Calculated properties

At the WC level, a neutral N interstitial in HfTiN2 in P63/mmc (32-atom cell) shows a N(E) within ~0.4 eV of EF of 0.180 states/eV per atom.
At the r²SCAN level, a neutral Hf vacancy in HfTaVC2 in R3m (35-atom cell) shows a N(E) within ~0.4 eV of EF of 0.466 states/eV per atom.
According to HSE06, VW4Si10 in Fmmm, orthorhombic has a N(E) within ~0.4 eV of EF of 0.192 states/eV per atom.
At the SG4 level, a neutral Sn-on-Mg antisite (5-fold site) in SrMg2Sn2 in P4/nmm (30-atom cell) shows a N(E) within ~0.4 eV of EF of 0.263 states/eV per atom.
According to rVV10, Ta6GeSe11 in P3, trigonal (far pair) has a N(E) within ~0.4 eV of EF of 0.693 states/eV per atom and a pair binding energy (negative = bound) of -0.122 eV.
At the rev-vdW-DF2 level, Hf2Zr3Se4Te6 in Cm, monoclinic shows a N(E) within ~0.4 eV of EF of 0.261 states/eV per atom.
According to LDA, Rh3Pt13 in Amm2, orthorhombic has a N(E) within ~0.4 eV of EF of 1.599 states/eV per atom.
According to PBEsol, a neutral vacant Ga site (Va_Ga) (next to 6 Fe, 7 Ga and 1 Zr) in ZrFe5Ga7 in C2, monoclinic (26-atom cell) (remark: doubtful: it relaxed to a cell whose proportions differ from the given one's by over 8%) has a N(E) within ~0.4 eV of EF of 0.617 states/eV per atom, a DOS spin polarization near EF of -21.91 %, a net spin magnetization integrated over the cell of 15.28 Bohr magnetons and a maximum atom-resolved spin moment of 1.979 Bohr magnetons.
According to mBEEF, Cr-site Au (Au_Cr) (4-fold site) in Cr23C6 in Fm-3m, cubic (1 in 23) has a N(E) within ~0.4 eV of EF of 0.769 states/eV per atom.
At the r²SCAN+SOC level, Li substituting for Ag in AgCu3 in R-3m (25% Li) shows a N(E) within ~0.4 eV of EF of 0.283 states/eV per atom.
At the PBEsol level, a neutral Ir antisite on the Co site (Ir_Co) in IrCoGa2 in Fm-3m, cubic (32-atom cell) shows a N(E) within ~0.4 eV of EF of 0.457 states/eV per atom, a DOS spin polarization near EF of 10.61 % and a maximum atom-resolved spin moment of 0.531 Bohr magnetons.
According to r²SCAN, a neutral Hf antisite on the Zn site (Hf_Zn) in Hf4ZnN2 in P21/m, monoclinic (28-atom cell) has a N(E) within ~0.4 eV of EF of 0.369 states/eV per atom.